Computed values

Formula; Symmetry; Case; Method; Remark; Isotropic ¹²⁵Te hyperfine coupling a [MHz]; Axial ¹²⁵Te hyperfine coupling b (A∥ = a + 2b) [MHz]
diamond cubic silicon; #227; Te-Sb pair (Te_Si–Sb_Si), charge 0, spin 1/2, about C3v symmetry, nucleus: Te with 3 Si at 2.56 to 2.57 Å and 1 Sb at 3.25 Å, part of the defect, 2.56 Å from the atom with the most spin; PBEsol on HSE06 geometries; "the cell is far too small for this state; the isotropic part lacks core polarization; in a test radical the isotropic part was over 25% off the all-electron value"; -1407; -30.5